Simulation summary

formula, symmetry, system, theory, computed largest energy gap near the Fermi level [eV], computed energy of the lowest unoccupied state relative to the highest occupied state [eV]
Sn3S5Se, P3m1, "P substituting for Se, 1 in 4", PBE+D3(BJ), 0.568, 0.000
GeTiO4, Cmmm, -, DFT (PBEsol), 1.213, 1.213